Simulation summary

According to r2SCAN ΔSCF on r2SCAN+rVV10 geometries, an O atom (bonded to C and Hf; one of 3 alike) of intact adsorbed Hf(OMe)4 on a-SiO₂ (4.1 OH/nm²) (coverage 0.69 × 10¹⁴ cm⁻²) (remark: its lab check passed, but had no case like this; one small patch, and a learned potential made the glass; the surface is metastable, as it has a lower form) has an O 1s BE (vs. E_vac of the adsorbate-free surface, one-point calibration to experiment) of 536.79 eV, a ΔBE(O 1s) vs. the substrate peak of -1.42 eV, an initial-state part of BE(O 1s) − BE(substrate O 1s) of -0.74 eV and a core-hole screening contribution to the O 1s BE shift relative to the substrate signal of -0.68 eV. According to harmonic transition-state theory on r2SCAN+rVV10//rev-vdW-DF2, the formation of Hhfac* and NH₂NH* from hfac* and N₂H₄* on Rh(211) (Hhfac: hexafluoroacetylacetone (enol), hfac: hexafluoroacetylacetonate) (remark: the same calculation in rev-vdW-DF2 missed its lab check on barriers; the slab's lower magnetic state isn't used) has a base-10 logarithm of the per-site reverse rate constant in s⁻¹ at 300 °C and unit coverages of 7.8. According to r2SCAN with semicore states, an O atom (bonded to 1 In, 1 Ga and 1 Zn at 1.84 to 2.00 Å) in low-density amorphous InGaZnO₄ (4.75 g/cm³) (pristine structure from quench run 7) (remark: such values missed their lab check; a learned potential made the glass) has an electric quadrupole coupling constant C_Q of the O-17 nucleus of 5.07 MHz. At the PBEsol + transition-state theory with r2SCAN vibrations level, the Rh adatom on RhSi(101) (MnP prototype, Rh/Si termination) (outermost atoms shifted to the lowest-energy configuration found without enlarging the as-cut cell) (remark: the same calculation in r2SCAN missed its lab check on pure metals' adatoms) shows a log10 of the defect diffusivity along [010] in cm²/s at 300 °C of -13.0, a log10(δD_s / cm³ s⁻¹) at 100 °C along [010], stoichiometric crystal of -42.8, a log10(δD_s / cm³ s⁻¹) at 300 °C along [010], stoichiometric crystal of -31.4 and a log10(δD_s / cm³ s⁻¹) at 400 °C along [010], stoichiometric crystal of -28.3. According to rev-vdW-DF2//r2SCAN+rVV10, AlHMe2 adsorbed on bare Si(100), with buckled dimers (p(2×2)) (intact molecule, surface coverage 0.85 nm^-2) (remark: the same calculation in r2SCAN+rVV10 missed its lab check; counts from the monomer, though the vapour can be largely dimers; at best metastable, as a reacted form is lower in r2SCAN+rVV10) has an adsorption energy E_ads (negative = exothermic) of -1.25 eV. At the one-shot HSE06 on r2SCAN+rVV10 orbitals and geometries level, a substrate-free ZrO₂ film 8 cation layers thick, cut parallel to the (112) plane of the tetragonal P42/nmc crystal (Miller indices refer to a 3.6 × 3.6 × 5.2 Å cell, 3 O per 37 Å² cell on each surface replaced by 2 F each) (remark: not checked against measurements; it may have no barrier to the lower form; only metastable; the k-mesh can miss a band edge) shows a mean ionization potential (IP) of the top and bottom surfaces of 10.57 eV, an electron affinity averaged over both surfaces of 4.54 eV and a computed electronic band gap (counting any surface states) of 6.0 eV. According to ωB97M-V//ωB97X-D3(BJ), the gas-phase dissociative electron attachment e⁻ + Zr(CH2tBu)Cl3 → Zr(CH2tBu)Cl2⁻ + Cl (remark: not checked against measurements; a ground state's spin is unsure) has a thermochemical threshold at 0 K of 3.98 eV. At the scalar-relativistic r2SCAN level, a neutral N atom interacting with a neutral Cs atom in vacuum (lowest state found, E(AB) − E(A) − E(B)) (remark: not checked against measurements) shows a V(r = 1.8 Å) of 0.649 eV, a V(r = 2 Å) of -0.289 eV and a V(r = 2.2 Å) of -1.035 eV. According to DFT (PBEsol), monoclinic (P21/c) HfO2 with Lu on 6.25% of the cation sites and compensating vacancies on 1.56% of the O sites (clamped to the polar phase's (001) plane at 0% biaxial strain, in its own lowest orientation, one quasi-random Hf30Lu2O63 cell) (remark: not checked against measurements) has an ε_r^S (static, mean) of 17.9, a zero-frequency out-of-plane permittivity, strain-clamped, with the long axis along the film normal and an in-plane twofold axis of 15.2, an orientationally averaged ε_∞ of 4.91, a smallest principal component of the clamped static dielectric tensor of 14.9, an intermediate principal low-frequency dielectric constant at constant strain, ionic plus electronic of 19.1 and an ε_max^S (static, largest principal value) of 19.7. At the optB88-vdW//rev-vdW-DF2 level, Al(CH₃)₃(ads) → Al(CH₃)₂(ads) + CH₃(ads) on F-covered Mo(110), initial F coverage 10.7 atoms nm⁻² (surface cell area 1.12 nm²) (remark: the same calculation in rev-vdW-DF2 missed its lab check on clean surfaces' barriers; the layer has a lower arrangement that the search missed; the saddle has no imaginary mode on a rigid slab; the layer rearranges into a higher form than its reference, and a lower one may exist) shows an E_TS relative to the gas-phase reactant of -1.30 eV. According to LAK on r2SCAN geometries, an O atom (bonded to 2 In and 2 Zn; 3.85 Å from the defect) at interstitial H (charge -1; as a hydroxyl; nearest metals Ga at 2.4 Å, In at 2.4 Å, In at 2.7 Å, Ga at 2.9 Å and In at 2.9 Å) in amorphous multicomponent oxide with In, Ga and Zn cations in a mole ratio of 5:1:3 (remark: such values missed their lab check; a learned potential made the glass; the structure isn't a minimum in HSE06; metals trap two of the electrons, and in HSE06 such forms are almost never as stable as charge +1; includes a lasting rearrangement of the glass) has an electric quadrupole coupling constant C_Q of the O-17 nucleus of 1.80 MHz. At the DFT (r2SCAN) level, a free-standing 0.81 nm diameter [110] nanowire of NiSi2 (space group Fm-3m) (15 atoms per repeat, as Ni5Si10) shows a fraction of bulk bonds broken in the ideal cut (bond cutoff 2.8 Å) of 30 % and an undercoordinated atom fraction (as cut, before relaxation) of 80 %. At the r2SCAN with half a core hole level, an O atom (neighbours Ga at 1.87 Å (which has 4 O), In at 2.11 Å (4 O), In at 2.15 Å (5 O); 2.5 Å from the defect) at an O vacancy (charge 0; the missing O was bonded to 3 In; nearest metals In at 1.8 Å, In at 2.3 Å, In at 2.3 Å, In at 3.1 Å and In at 3.6 Å) in amorphous multicomponent oxide with In, Ga and Zn cations in a mole ratio of 10:1:1 (1 eV broadening applied, energy calibrant: measured ZnO peak) (remark: such values missed their lab check; a learned potential made the glass; it may ionize in a larger cell) shows an O K-edge absorption onset at a cross section of 0.25 Mb of 531.07 eV, a center of mass of the O K-edge XAS spectrum between 528 and 548 eV of 538.46 eV, a photon energy of the 1st of 3 absorption maxima at the oxygen K edge of 534.4 eV, an O K-edge absorption peak energy (2nd of 3 peaks) of 537.3 eV and a position of the 3rd of 3 oxygen K-edge X-ray absorption peaks of 544.7 eV. According to rev-vdW-DF2, one Cd atom on free-standing monolayer 1H-TaS2 with two S vacancies, one in each face and as close as they can be (remark: not checked against measurements) has a penetration barrier through the sheet from the landing site of 2.34 eV. According to HSE06 on r2SCAN+rVV10 geometries, Sc-doped wurtzite AlN with Sc on 16.7% of cation sites ((0001) film, +2% biaxial strain, Al₄₀Sc₈N₄₈ SQS cell, homogeneous polarization switching via the h-BN-like structure) has a computed electronic band gap (at the transition state) of 3.2 eV. According to PBE0-D3(BJ), the gas-phase reaction Ba(NEt2)2 → Ba(NEt2) + NEt2 (remark: not checked against measurements) has a bond dissociation energy at 298 K (as an enthalpy) of 253.5 kJ mol⁻¹ and a ΔS_rxn at 298 K and 1 bar of 184 J/(mol K). At the r2SCAN with HSE06 band edges level, interstitial Cl in rutile TiO2 (space group P42/mnm) (remark: a lower state may be missing; the guest may have taken a host atom's site; the host's gap is unsure; the carriers probably lie mostly on the host's atoms) shows a (+1/-1) thermodynamic transition level above the valence band edge of 1.71 eV and a (+1/-1) thermodynamic transition level below the conduction band edge of 1.67 eV. At the DFT-LDA level, polar o-ZrO₂ with 6.25% of the cations replaced by Nd and 1.56% of the O sites left vacant as compensation (zero external stress, one Zr₃₀Nd₂O₆₃ SQS supercell, one domain, index 1 for the long axis and 3 for the polar axis, pointing along P relative to fluorite) (remark: not checked against measurements) shows a second-order elastic constant C44 of 81 GPa, a second-order elastic constant C55 of 80 GPa and a second-order elastic constant C66 of 112 GPa. According to LAK + Boltzmann transport with a constant mean free path, RbAu5 (space group P6/mmm) (r2SCAN structure) (remark: the same calculation in r2SCAN missed its lab check) has a single-band carrier concentration at 295 K from the absolute value of the mean R_H of 6.33 ×10²² cm⁻³ and a Hall mobility μ_H at 295 K per nanometer of mean free path of 0.518 cm² V⁻¹ s⁻¹. At the rev-vdW-DF2 on r2SCAN+rVV10 geometries level, one chlorine atom on suspended graphene containing a single carbon vacancy (remark: r2SCAN+rVV10 missed the one such barrier measured; the atom probably desorbs more easily than it passes; partly strain, at r2SCAN+rVV10's lattice constant) shows a penetration barrier through the sheet from the landing site of 4.25 eV. According to RPBE ΔSCF on r2SCAN+rVV10 geometries, a Si atom (in Cl2Si; bonded to 2 Cl, and to Co and Si of the surface) of reacted SiHCl3 (split into Cl2Si (on Co and Si), H (on Si) and Cl (on Co and Si)) on clean CoSi₂(111) with the surface stacking sequence Si/Co/Si (coverage 0.91 × 10¹⁴ cm⁻²) (remark: not checked against measurements; other products may be lower) has a Si 2p3/2 core-level shift relative to Si bonded to H and 3 Cl in gas-phase SiHCl₃, with the work function of the adsorbate-free surface added of -3.06 eV. According to PBE0-D3(BJ), the gas-phase reaction W(NtBu)2(NMe2)2 + H2O → W(NtBu)2(NMe2)(OH) + HNMe2 has a magnitude of the imaginary vibrational frequency at the first-order saddle point of 786 cm-1, a breaking O-H bond length in the transition state of 1.143 angstrom, a breaking W-N bond length in the transition state of 2.169 angstrom, a forming N-H bond length in the transition state of 1.354 angstrom and a forming W-O bond length in the transition state of 2.281 angstrom. At the rev-vdW-DF2 level, cleavage of iodine from surface-bound AlClI₂, with AlClI and I both staying adsorbed, on Al₃Ta(110) terminated by aluminum (remark: this method puts whole depositions too far uphill) shows an energy change of the surface reaction, each species adsorbed on its own of 0.33 eV. At the r2SCAN+rVV10 level, a bilayer of α-In2Se3-type In2S3 (fourfold side down) with its upper layer shifted 1/6 of the cell's long diagonal from AbBcA AbBcA stacking (sites lettered from the bottom, anions in capitals, AbBcA BcCaB is at 1/3) (remark: not checked against measurements; rough, as the gap is nearly or fully closed; a layer's own planes slip at some shifts, so it may keep its form only by symmetry) shows an energy relative to AbBcA BcCaB stacking of 52.22 meV per unit cell, a van der Waals gap (distance between facing atomic planes) of 3.337 angstrom and a potential step (top vacuum minus bottom vacuum) of -3146.9 mV. According to LAK ΔSCF on r2SCAN geometries, an O atom (neighbours In at 2.10 Å (which has 5 O), In at 2.18 Å (5 O), In at 2.18 Å (5 O), In at 2.52 Å (6 O); 2.43 Å from the defect) at an O vacancy holding two H (charge 0; as two H on metals; the missing O was bonded to 3 In; nearest metals In at 1.9 Å, In at 2.2 Å, In at 2.3 Å, Zn at 2.9 Å and Zn at 3.2 Å) in amorphous In-Ga-Zn oxide (In:Ga:Zn = 4:2:3) (remark: not checked against measurements; a learned potential made the glass) has an O 1s core-level shift (CLS) from the mean O binding energy in the pristine film of -0.73 eV. According to r2SCAN molecular dynamics, one impact of a neutral 25 eV He atom on bare W(100) (incident along the normal, on a line that passes 0.81 Å from W at the top and 1.67 Å from W 1.5 Å below the top, slab at 0 K) (remark: not checked against measurements; one trajectory, not a mean) has a number of the slab's bonds left broken (between the atoms that remain, after relaxing) of 0.00. According to scalar-relativistic PBE0, a neutral C atom interacting with a neutral Mg atom in vacuum (lowest state found, E(AB) − E(A) − E(B)) (remark: not checked against measurements) has a V(r = 0.7 Å) of 76.50 eV, a V(r = 0.8 Å) of 49.65 eV, a V(r = 0.9 Å) of 33.78 eV, a V(r = 1 Å) of 23.73 eV, a V(r = 1.1 Å) of 16.74 eV and a V(r = 1.2 Å) of 11.42 eV. At the scalar-relativistic r2SCAN level, a neutral He atom interacting with a neutral Ir atom in vacuum (lowest state found, E(AB) − E(A) − E(B)) (remark: not checked against measurements; lacks spin-orbit coupling, which matters here) shows a V(r = 0.6 Å) of 140.9 eV, a V(r = 0.7 Å) of 80.91 eV, a V(r = 0.8 Å) of 47.49 eV, a V(r = 0.9 Å) of 27.97 eV, a V(r = 1 Å) of 16.34 eV and a V(r = 1.1 Å) of 9.434 eV. According to transition-state theory on HSE06-D3(BJ)//r2SCAN+rVV10, the reaction aniline → NHPh* + H* (by N-H scission, opening one of the surface's Si-Ge bonds) on Si0.5Ge0.5(100), with OH on each dimer's Si and H on its Ge, on alternate sides of the row (1.22 nm² supercell, gas pressure 10 Pa) (remark: r2SCAN+rVV10 missed its lab check on sticking probabilities; a higher saddle may lie on the way; one random arrangement of the alloy) has an activation energy of the reaction from the adsorbed state, from the local Arrhenius slope at 250 °C of 0.95 eV, a log10 of the surface reaction rate constant relative to the adsorbed state, k in s⁻¹, T = 250 °C of 2.9, a common logarithm of the rate coefficient for the reverse process (per second) at 250 °C of 1.8 and a log10 of the site-normalized forward reaction rate in s⁻¹ at 250 °C, treating the reaction as irreversible of -3.4. According to harmonic transition-state theory on rev-vdW-DF2, the reaction SiH2Cl* → SiHCl* + H* on Si-terminated PtSi(011) (axes b < a < c) (remark: this method missed its lab check on barriers) has a decadic logarithm of the forward rate coefficient in s⁻¹ at 200 °C of 7.1, a decadic logarithm of the forward rate coefficient in s⁻¹ at 300 °C of 8.0, a decadic logarithm of the forward rate coefficient in s⁻¹ at 400 °C of 8.6 and a base-10 logarithm of the per-site reverse rate constant in s⁻¹ at 300 °C and unit coverages of 5.6. At the DFT (r2SCAN) level, Pt migration by the vacancy mechanism in TiAl3 (space group I4/mmm) (on Al's site, paired with a vacancy of Al, rich limits set by the pure elements or spontaneous vacancies, ignoring other compounds) (remark: this method missed its lab check; an upper bound; diffusion in real samples may be far faster) shows an activation energy for diffusion including vacancy formation in the titanium-rich limit of 3.14 eV and an activation energy for diffusion including vacancy formation in the aluminum-rich limit of 3.72 eV. According to optB88-vdW//rev-vdW-DF2, the reaction SiI2N(CH3)2* → N(CH3)2* + SiI2* on Si-terminated C49-TiSi2(021) (axes a < c < b) (remark: not checked against measurements; an adsorbate has partly split) has an energy change of the surface reaction, each species adsorbed on its own of -0.27 eV.